We ran r²SCAN on PtPb4 on a Si (110) substrate and found that its interface energy is 0.64 J/m².
We ran r²SCAN+rVV10 on hexagonal Ti2GaN (0001) grown on trigonal Ta2N (0001) and found that its work of separation is 6.11 J/m², its shortest distance across is 2.13 Å and its contact potential is 0.00 eV.
We ran r²SCAN with hybrid band edges on amorphous Sc0.9Ta0.1O1.6 on GaN (remark: a learned potential made the glass; this method failed a lab check: barrier for electrons) and found that its electron barrier is 1.704 eV.
We ran r²SCAN on a crystalline Zr3MoC4 electrode on HfO2, with 4.5 O/nm² at the interface (remark: a learned potential made the glass; this method failed its lab check) and found that its effective work function is 3.579 eV.
We ran r²SCAN+rVV10 with HSE06 band edges on Im-3m Fe(110) on Cmce LaOS(111) (remark: this method failed a lab check: a barrier's change between two metals on one substrate) and found that its electron barrier is 1.61 eV and its hole barrier is 0.90 eV.
We ran r²SCAN+rVV10 on triclinic HfZrO4 (001) grown on cubic Cu (100) (remark: an idealized interface; this method failed its lab check) and found that its inverse interface capacitance with relaxed ions is 0.6 m²/F and its added equivalent oxide thickness with relaxed ions is 0.2 Å.
When tetragonal Ba2SnO4 (001) on SiO2 (100) [P41212] is calculated with r²SCAN+rVV10 with HSE06 band edges, the valence offset (film less substrate) is 1.48 eV and the conduction offset (film less substrate) is -1.66 eV.
When a hexagonal TaS2 (0001) contact to trigonal ZrSe2 (0001) is calculated with r²SCAN+rVV10 with HSE06 band edges (remark: this method failed a lab check: a barrier's change between two metals on one substrate), the electron barrier is 0.79 eV and the hole barrier is 0.05 eV.
When hexagonal Ru (0001) grown on cubic CaS (100) is calculated with r²SCAN+rVV10, the shortest distance across is 2.54 Å and the interface dipole is 2.63 eV.
When a hexagonal Ti (0001) contact to hexagonal CdSe (0001)A is calculated with r²SCAN+rVV10 with HSE06 band edges (remark: this method failed a lab check: a barrier's change between two metals on one substrate), the electron barrier is 0.05 eV and the hole barrier is 1.40 eV.
When (001)-oriented PdSi contact on (111)-oriented silicon, with carbon substituted for silicon at the interface (sheet concentration of 1.3×10¹⁴ atoms/cm²) is calculated with r²SCAN (remark: another sort of site lies lower; an idealized interface; this method failed its lab check), the energy relative to the main interface site (in place of Si, in the interior of Si) is 0.46 eV, the energy relative to the main interface site (in place of Si, in the sixth atomic layer of Si) is 0.44 eV, the energy relative to the main interface site (in place of Si, in the third atomic layer of Si) is 0.17 eV, the energy relative to the main interface site (in place of Si, in the second atomic layer of Si) is 0.00 eV, the energy relative to the main interface site (in place of Si, in the first atomic layer of Si) is 0.11 eV and the energy relative to the main interface site (in place of Pd, in the second atomic layer of PdSi) is -0.13 eV.
When WN on a diamond (100) substrate is calculated with r²SCAN, the interface energy is 1.44 J/m².
When La3Fe on amorphous ZrO2 is calculated with r²SCAN (remark: a learned potential made the glass; this method failed a lab check: effective work function on HfO₂), the effective work function is 3.565 eV.
We ran HSE06 on (010)-oriented TiSi contact on (110)-oriented silicon, with gallium substituted for silicon at the interface (sheet concentration of 1.59×10¹⁴ atoms/cm²) (remark: an idealized interface; the same calculation in r2SCAN failed its lab check) and found that its electron barrier is 0.55 eV and its hole barrier is 0.60 eV.
When F-43m AlP(110) on Immm Sr2PdO3(001) is calculated with r²SCAN+rVV10 with HSE06 band edges, the valence offset (film less substrate) is 1.08 eV and the conduction offset (film less substrate) is 1.32 eV.
We ran r²SCAN on (010)-oriented HfSi2 contact on (001)-oriented silicon, with antimony substituted for silicon at the interface (sheet concentration of 1.69×10¹⁴ atoms/cm²) (remark: the contact is strongly strained; an idealized interface; this method failed its lab check) and found that its energy relative to the main interface site (in place of Si, in the interior of Si) is 0.69 eV, its energy relative to the main interface site (in place of Si, in the seventh atomic layer of Si) is 0.68 eV, its energy relative to the main interface site (in place of Si, in the third atomic layer of Si) is 0.45 eV, its energy relative to the main interface site (in place of Si, in the second atomic layer of Si) is 0.45 eV, its energy relative to the main interface site (in place of Si, in the first atomic layer of Si) is 0.69 eV and its energy relative to the main interface site (in place of Si, in the second atomic layer of HfSi2) is 0.00 eV.